| compound | symmetry | case | theory | remark | result |
|---|---|---|---|---|---|
| ZrHfO4 | Pc | hafnium–oxygen divacancy, polar orthorhombic phase, Hf and Zr in alternate (001) planes, charge -3, spin 1/2, on the O site with 2 Hf and 1 Zr at a mean 2.11 Å, about C1 symmetry, nucleus: Zr with 6 O at 2.02 to 2.28 Å, with the most spin | DD-PBE0 on HSE06 geometries | hardly checked against measurements for such a metal; much of the isotropic part may be the PAW potential's error; the isotropic part is numerically unsure by about 3 MHz; the orbital term is left out, and may be large; the isotropic part lacks core polarization | isotropic component of the ⁹¹Zr hyperfine tensor -115 MHz |
| methylated amorphous SiO2 with 2.8 Si-CH3/nm² and 1.4 OH/nm² (model of SiOCH) | - | SiHCl3 adsorbed, 1.45 nm² cell, gas at 10 Pa | transition-state theory on ωB97M-V//r2SCAN+rVV10 | not checked against measurements; one patch of a glass that a learned potential made; the slab may have a lower form | log₁₀ of the equilibrium fractional surface coverage of the undissociated molecule at 250 °C, reactions excluded -7.5 |